Calculated properties

compound	space group	case	theory	result
Hf2ZrGaN	Cmcm	-	DFT (r2SCAN)	enthalpy of formation -1.15 eV/atom
GdSbTe$_3$	Pnma	-	r²SCAN+rVV10	atomic volume 32.3 A^3/atom
AsGeHgPSn	Pm	-	hybrid DFT (HSE06)	atomic volume 25.2 A^3/atom
BeCaO$_5$Pr$_2$	Pna2$_1$	-	DFT (r2SCAN)	atomic volume 12.5 A^3/atom
BiHZr	P$\bar{6}$m2	-	optB86b-vdW	density 9.71 g cm⁻³; DOS at E$_F$ 0.023 per eV per atom
chalcopyrite BCuSe$_2$	-	-	r²SCANh	calculated minimum direct energy gap 2.30 eV; calculated SOC-corrected band gap 2.27 eV; density 5.72 g cm⁻³; energy relative to competing phases 3 meV atom⁻¹
Na$_2$W$_2$O$_7$ (disodium ditungstate)	P$\bar{1}$	-	r²SCAN+rVV10	magnetic moment per atom 0.00 μ_B/atom
HfTiO$_4$ (hafnium titanate)	P2$_1$2$_1$2	-	Boltzmann equation in r²SCAN	fraction of the phonon thermal conductivity carried by interband tunneling at 300 K (r2SCAN BTE) 11.00 %; ratio of maximum to minimum directional lattice thermal conductivity at 300 K from the Boltzmann transport equation with the r2SCAN functional 1.85; lowest directional κ$_L$ at 300 K (r2SCAN, phonon BTE) 3.41 W m-1 K-1; r2SCAN BTE mode-averaged phonon linewidth normalized by frequency at 300 K 3.30 %; κ$_l$,avg at T = 300 K (r²SCAN) 4.91 W m-1 K-1
AgO$_2$Sc	P6$_3$/mmc	-	DFT (r2SCAN)	enthalpy of formation -2.50 eV/atom
GeInSe	R$\bar{3}$m	carriers: holes	HSE06 with spin-orbit coupling where it matters, averaged at 300 K, over all directions	average hole effective mass (HSE06) 0.42 mₑ
BeCa$_2$N$_2$	C2/m	-	DFT (r2SCAN)	incompressibility 71 GPa
LuNiSn4	Cmmm	-	DFT (r2SCAN)	magnetic moment per atom 0.00 μ_B/atom